First-principles data

Task: estimate the DFT (PBEsol) result for PtNiZn$_{3}$(010) in C2/c (13.6 Å film).
Answer: DOS within ~0.2 eV of E$_{F}$ 0.314 states/eV per atom